{"compound": "amorphous SiO2 with 4.1 OH per nm²", "system": "band of the bend of OH bonded to Si (mixed with the Si-O stretch of OH bonded to Si; the lower in wavenumber of 2 such; one mode per cell) at the reacting site before the step O-H* + O-Hf(C5H5)(NMe2)2* → (O)2Hf(C5H5)(NMe2)* + HNMe2 (earlier: HfCp(NMe2)3 binds at O-H and loses NMe2 as HNMe2), 1.5 nm² cell", "method": "r2SCAN+rVV10", "remark": "one small patch, and a learned potential made the glass", "contribution of the assigned motion to the band [%]": 62}